Computed values

Within r2SCAN+rVV10, NbW9 (P2/m, no. 10) (partner: Cu(111)) is found to have a work of adhesion to Cu(111) (r2SCAN+rVV10) of 3.90 J/m2. Within r2SCAN+rVV10, ZrTa2GaC2 (P63/mmc) (partner: Cu(111)) is found to have a work of adhesion to Cu(111) (r2SCAN+rVV10) of 4.51 J/m2. CoNiSi4 (R-3m, no. 166) was studied in r2SCAN+rVV10, where its work of adhesion to Cu(111) (r2SCAN+rVV10) equals 2.95 J/m2, its excess energy per unit area of the interface with copper (111) at the r²SCAN+rVV10 level equals 0.64 J/m2 and its r2SCAN+rVV10 wetting ratio with Cu(111) equals 0.79.